Simulation summary

crystal	space group	case	method	remark	result
Ag2AuSn	P4/mmm, No. 123	-	r2SCAN+rVV10+SOC	-	DOS within ~0.4 eV of E_F 0.296 states/eV per atom
CoNbP	Pnma, No. 62	(100) surface plane, 6.1 Å film	r²SCAN	-	mean nearest-neighbor separation 2.286 Å; distance between the top and bottom atomic planes of the slab 5.583 Å; smallest interatomic separation 2.122 Å
GaInZn	P-1, No. 2	-	GGA-PBEsol	-	cell volume per atom 19.3 Å^3/atom
Hf5MoRu4	P4/mmm, No. 123	-	HISS	-	DOS within ~0.2 eV of E_F 0.374 states/eV per atom
PtSc2Sn	P2_1/m, No. 11	(010) surface plane, 8.8 Å film	GGA-PBEsol	-	WF 3.88 eV
Se3Te5Zn8	P3m1, No. 156	Sb-on-Te substitution (SbTe) (site 5 of 5), 1 in 15	HSE	doubtful: the run may have ended in a false, metastable or unconverged electronic or spin state	theoretical widest DOS gap near the Fermi level E_F 1.148 eV; total spin magnetic moment of the cell 0.000 Bohr magnetons; largest on-site spin moment 0.000 Bohr magnetons
Hf2Rh2In	P4/mbm	(101) surface, 10.3 Å film	r²SCAN	doubtful	DOS within ~0.2 eV of E_F 0.602 states/eV per atom
Ca2YAl9	R-3m	neutral Ca-on-Al antisite (site 2 of 3), 48-atom cell, from the pure elements	PET-OMat-S (machine-learned potential)	-	E_form 0.80 eV